Crystal  Space group  System  Functional  Energy difference ΔE with respect to the C2/c ordered configuration [meV/atom]
TaAl2C2  Imm2, No. 44  -  PET-OMAD-S (machine-learned potential)  12.94
Pb3S2Te  C2/m, No. 12  Immm ordering  HSE06 hybrid DFT  4.727